DFT results

According to SG4, H6LaRh [R-3m] has a hole effective mass (harmonic mean over directions) of 0.384 m_e, a Hill-averaged shear modulus GH of 49.69 GPa, a modulus of elasticity (Hill average) of 121.3 GPa, a second-order elastic constant C11 of 156.8 GPa and a second-order elastic constant C12 of 40.16 GPa.